Computed values

Q: What does NEVPT2 give for orthorhombic zinc germanium nitride (space group Pna2_1)?
A: The Co(II) ⁴T1(F) d–d band energy is 0.95 eV and the Co²⁺ ⁴T_1(P) band position is 2.45 eV.

Q: What does NEVPT2 give for trigonal Cd2MgP2 (space group P-3m1)?
A: The Co(II) ⁴T1(F) d–d band energy is 0.94 eV and the Co²⁺ ⁴T_1(P) band position is 2.34 eV.

Q: What does NEVPT2 give for CdSiP2 (space group I-42d)?
A: The Co(II) ⁴T1(F) d–d band energy is 0.92 eV and the Co²⁺ ⁴T_1(P) band position is 2.40 eV.